DFT results

Compound; Symmetry; System; Theory; Remark; Static relative permittivity; experimental value
LaZrBiO6; P312; on the lattice of LaZrSbO6; r2SCAN; -; 18.7; -
ordered In0.5Ga0.5P; Cmmm; at 3 gigapascals; N12; -; 11.0; -
Cs2Ca2AsSb; P4mm; -; PBEsol; -; 12.2; -
MgGa2Se2Te2; P1; -; PBEsol; -; 11.1; -
Pb3CdSe4; C2/m; -; r2SCAN; doubtful; 121.3; -
Sr2ScSbO6; I4/m; -; r2SCAN; -; 20.1; Sr2ScSbO6 (tetragonal): static permittivity 12.5 (at 1 MHz)
Ba2ZnWO6; I4/mmm; in the Sr2ZnWO6 lattice; PBEsol; -; 24.2; unstrained Ba(Zn0.5W0.5)O3 (alloy, Fm-3m): static permittivity 29.1 (ceramic, at 6.8 GHz)
Ba2BeN2; I4/mmm; -; r2SCAN+D4; doubtful; 34.2; -